Formula; Symmetry; Functional; V/N [Å³/atom]
C16H20N10O4S2Zn; P-1; r2SCAN+rVV10; 10.0
LiCo(CO3)2·4H2O; Cc; r2SCAN+U+rVV10; 9.9